Formula & Symmetry & Method & Result \\
\hline
CuRh3 & I4/mmm & DFT (LDA) & formation energy 0.05 eV per atom \\
TaW5Li4 & Cmmm & DFT (LDA) & volume 15.1 Å³ per atom \\